Computed values

Rh2Cr [I41/amd, tetragonal], (001) slab, thickness t = 5.6 Å; r²SCAN (remark: doubtful); D(E) averaged from about 0.2 eV below to about 0.2 eV above E_F: 1.147 states/eV per atom; spin polarisation in the vicinity of the Fermi level: 28.94 %; maximum local spin moment: 3.375 μ_B
Ga2RhMg3 [Immm, orthorhombic], (010) slab, thickness t = 8.8 Å; HISS; D(E) averaged from about 0.2 eV below to about 0.2 eV above E_F: 0.340 states/eV per atom
Ga2Pd8Ge [Immm, orthorhombic], (001) slab, thickness t = 11.4 Å; HSE; D(E) averaged from about 0.2 eV below to about 0.2 eV above E_F: 0.296 states/eV per atom
Pt3O4 [Pm-3n, cubic], (111) slab, thickness t = 6.4 Å; SOGGA; D(E) averaged from about 0.2 eV below to about 0.2 eV above E_F: 0.845 states/eV per atom
Ir4Ru [I4/m, tetragonal], (100) slab, thickness t = 12.1 Å; GGA-PBEsol; D(E) averaged from about 0.2 eV below to about 0.2 eV above E_F: 1.138 states/eV per atom
Ru3Ta [P63/mmc, hexagonal], (0001) slab, thickness t = 8.7 Å; vdW-DF-cx (remark: doubtful); D(E) averaged from about 0.2 eV below to about 0.2 eV above E_F: 0.968 states/eV per atom
Al3RhRu2 [P-3m1, trigonal], (10-10) slab, thickness t = 14.6 Å; GGA-PBEsol; D(E) averaged from about 0.2 eV below to about 0.2 eV above E_F: 0.691 states/eV per atom
SnNiNb [F-43m, cubic], (110) slab, thickness t = 8.4 Å; LDA (remark: doubtful); D(E) averaged from about 0.2 eV below to about 0.2 eV above E_F: 0.598 states/eV per atom
SnInRh2 [I4/mmm, tetragonal], (100) slab, thickness t = 6.5 Å; HSE; D(E) averaged from about 0.2 eV below to about 0.2 eV above E_F: 0.463 states/eV per atom
Ti2HfN2 [Immm, orthorhombic]; LDA; D(E) averaged from about 0.2 eV below to about 0.2 eV above E_F: 0.394 states/eV per atom
ZrCrB [P4/nmm], (001) surface, 13.4 Å film; GGA-PBEsol; D(E) averaged from about 0.2 eV below to about 0.2 eV above E_F: 0.743 states/eV per atom
Ti2Se3 [P21/m, monoclinic], (010) slab, thickness t = 3.5 Å; r²SCAN+D3(BJ); D(E) averaged from about 0.2 eV below to about 0.2 eV above E_F: 0.759 states/eV per atom